Calculated properties

compound, case, method, remark, result
sapphire (alumina), "Rh_i center, charge +1, spin 1, about S6 symmetry, nucleus: O with 4 Al at 1.88 to 2.09 Å and 1 Rh at 2.15 Å, 2.15 Å from the atom with the most spin, mean of 6 alike", r²SCAN on HSE06 geometries, -, CQ(¹⁷O) 1.71 MHz; Voronoi spin population of the atom 0.085 electrons
cubic yttrium oxide, "(N_O–Al_Y) defect complex, charge 0, spin 1/2, on the Y site with 6 O at a mean 2.28 Å, about C1 symmetry, nucleus: O with 4 Y at 2.22 to 2.31 Å, 4.69 Å from the atom with the most spin", HSE06, "the sign means little, as η is near 1", CQ(¹⁷O) 0.86 MHz; ηQ 0.96